First-principles data

- Zr₆NiTe₂ (space group P6̄2m): r2SCAN unscreened Drude plasma energy 2.82 eV, smallest eigenvalue of the unscreened plasma frequency tensor 1.04 eV, first (lowest) plasmon energy 17.76 eV, absorptance averaged over the solar spectrum in the opaque limit 44 %, T_vis of a 10 nm film 23 %, spectral width of the hyperbolic regime 0.00 eV
- La₂SnBi₄ (space group I4/mmm): r²SCAN+rVV10 unscreened Drude plasma energy 5.44 eV, smallest eigenvalue of the unscreened plasma frequency tensor 3.91 eV, first (lowest) plasmon energy 12.64 eV, −Re(ε)/Im(ε) at a wavelength of 633 nm 0.23, absorptance averaged over the solar spectrum in the opaque limit 34 %, T_vis of a 10 nm film 27 %
- Y₂Pt₂Ge (space group C2/c): r2SCAN unscreened Drude plasma energy 2.74 eV, smallest eigenvalue of the unscreened plasma frequency tensor 2.12 eV, first (lowest) plasmon energy 13.24 eV, absorptance averaged over the solar spectrum in the opaque limit 45 %, T_vis of a 10 nm film 28 %, spectral width of the hyperbolic regime 0.00 eV
- NiRh₄ZnGa₂ (space group P4/mmm): r2SCAN unscreened Drude plasma energy 4.38 eV, smallest eigenvalue of the unscreened plasma frequency tensor 4.26 eV, first (lowest) plasmon energy 19.30 eV, −Re(ε)/Im(ε) at a wavelength of 633 nm 0.07, absorptance averaged over the solar spectrum in the opaque limit 41 %, T_vis of a 10 nm film 20 %
- Y₃Ga₄Si₂ (space group C2/m): r2SCAN unscreened Drude plasma energy 3.88 eV, smallest eigenvalue of the unscreened plasma frequency tensor 3.31 eV, first (lowest) plasmon energy 14.78 eV, absorptance averaged over the solar spectrum in the opaque limit 46 %, T_vis of a 10 nm film 18 %, spectral width of the hyperbolic regime 0.00 eV
- Sc₂NiZn (space group P4/mmm): r2SCAN unscreened Drude plasma energy 4.97 eV, smallest eigenvalue of the unscreened plasma frequency tensor 4.40 eV, first (lowest) plasmon energy 13.48 eV, absorptance averaged over the solar spectrum in the opaque limit 43 %, T_vis of a 10 nm film 43 %, spectral width of the hyperbolic regime 0.00 eV
- BaAg2SbAs (space group P4/nmm): r²SCAN+rVV10 unscreened Drude plasma energy 4.08 eV, smallest eigenvalue of the unscreened plasma frequency tensor 2.25 eV, first (lowest) plasmon energy 11.41 eV, absorptance averaged over the solar spectrum in the opaque limit 51 %, T_vis of a 10 nm film 48 %, spectral width of the hyperbolic regime 0.00 eV
- YRuSb (space group Pnma): r2SCAN unscreened Drude plasma energy 1.88 eV, smallest eigenvalue of the unscreened plasma frequency tensor 1.63 eV, first (lowest) plasmon energy 17.40 eV, absorptance averaged over the solar spectrum in the opaque limit 52 %, T_vis of a 10 nm film 29 %, spectral width of the hyperbolic regime 0.00 eV
- LaNi6Al6 (space group Immm): r2SCAN unscreened Drude plasma energy 3.52 eV, smallest eigenvalue of the unscreened plasma frequency tensor 2.65 eV, first (lowest) plasmon energy 15.51 eV, −Re(ε)/Im(ε) at a wavelength of 633 nm 0.26, absorptance averaged over the solar spectrum in the opaque limit 39 %, T_vis of a 10 nm film 30 %
- MgRuSi₄ (space group I4/mcm): r2SCAN unscreened Drude plasma energy 3.29 eV, smallest eigenvalue of the unscreened plasma frequency tensor 1.50 eV, first (lowest) plasmon energy 19.46 eV, absorptance averaged over the solar spectrum in the opaque limit 49 %, T_vis of a 10 nm film 22 %, spectral width of the hyperbolic regime 0.33 eV
- Y4Rh9Ga5 (space group R-3m): r2SCAN unscreened Drude plasma energy 3.17 eV, smallest eigenvalue of the unscreened plasma frequency tensor 2.14 eV, first (lowest) plasmon energy 12.81 eV, −Re(ε)/Im(ε) at a wavelength of 633 nm 0.32, absorptance averaged over the solar spectrum in the opaque limit 37 %, T_vis of a 10 nm film 24 %
- ScHf₂Rh₅ (space group Pbam): r2SCAN unscreened Drude plasma energy 3.28 eV, smallest eigenvalue of the unscreened plasma frequency tensor 2.40 eV, first (lowest) plasmon energy 10.84 eV, absorptance averaged over the solar spectrum in the opaque limit 44 %, T_vis of a 10 nm film 22 %, spectral width of the hyperbolic regime 0.00 eV